Simulation summary

When the reaction Ta((CH3)3CN)(N(CH3)2)(NH3)* → Ta((CH3)3CN)(NH3)* + N(CH3)2* on N-terminated ε-TaN(10-11) is calculated with rev-vdW-DF2, the r(Ta···N) of the scissile bond in the transition structure is 3.37 Å, the imaginary frequency of the transition state (magnitude, rigid slab) is 67 1/cm, the total net Bader charge of the adsorbed species in the TS geometry is -0.41 e and the ZPVE correction to the forward barrier height is -0.04 eV.